At the r²SCAN level, As substituting for Si at the Σ5 (210)[001] symmetric tilt grain boundary in diamond-cubic Si (substituting for Si 3.0 Å from the boundary plane, charge 0, one solute atom per 0.99 nm²) (remark: not checked against measurements; a carrier is delocalized, so it depends on the cell's size) shows an impurity segregation energy with respect to the substitutional position in bulk Si (negative = attractive) of 0.02 eV.